First-principles data

| Formula | System | Functional | Remark | Result |
|---|---|---|---|---|
| dissociation of adsorbed SiCl$_{4}$ into adsorbed SiCl$_{3}$ and Cl on CO-precovered Co/Si-terminated CoSi(100) (3.4 CO/nm²) | slab area 1.17 × 10⁻¹⁴ cm² per cell | RPBE//rev-vdW-DF2 | DFT didn't follow the whole path; the reactant is unbound in this method, so this means little | forward activation barrier from the adsorbed reactant 0.70 eV |
| O monovacancy close to the am-Al$_{2}$O$_{3}$/beta-Ga$_{2}$O$_{3}$(-201) heterointerface | a-Al$_{2}$O$_{3}$ side, 1.1 Å from interface 1, site with 3 Al nearest neighbors | HSE06 hybrid DFT | one site in one model; a metastable level; not converged with the cell's size; a lower structure may be missing; this method missed its lab check | (+2/+1) charge-state transition level above the valence-band edge of β-Ga$_{2}$O$_{3}$ 3.82 eV; transition level below conduction band of β-Ga2O3 (+2/+1) 0.38 eV; (+2/+1) charge transition level above the a-Al$_{2}$O$_{3}$ VBM 3.14 eV; (+2/+1) charge transition level below the CBM of amorphous Al$_{2}$O$_{3}$ 2.30 eV |
| amorphous oxide of In and Zn in the atomic ratio 1:2 | O atom (bonded to 1 In and 3 Zn; 3.52 Å from the defect) at interstitial H (charge +1; as a hydroxyl; nearest metals Zn at 2.4 Å, Zn at 2.4 Å, Zn at 2.5 Å, Zn at 2.6 Å and In at 2.6 Å) | r2SCAN meta-GGA | such values missed their lab check; a learned potential made the glass; the sign means little, as η is near 1 | nuclear quadrupole coupling constant C_Q of ¹⁷O -1.80 MHz; quadrupolar asymmetry 0.94 |
| SiO$_{2}$/GaN (polar faces) | N atom (bonded to 1 Si at 1.76 Å and 3 Ga at 1.98 to 2.04 Å; bonded to the added Si; 1.4 Å into the GaN from the interface at the Ga face (0001) of GaN) at a Ga dangling bond (backed by three N) with Si in place of the Ga (charge +1; spin moment 1 μB; 0.9 Å into the GaN from the interface at the Ga face (0001) of GaN) in a stack | HSE06 ΔSCF | atoms' shifts narrowly missed their lab check; one small model of the interface; the mean of any spin-split line | N 1s CLS vs. the mean BE in the defect-free GaN interior 0.65 eV |